{"compound": "ordered Ba0.5Sr0.5SnO2", "space_group": "P21", "method": "GGA-PBEsol", "mean distance from Ba to its 6 nearest neighbours [Å]": 2.747, "mean distance from Sr to its 6 nearest neighbours [Å]": 2.731}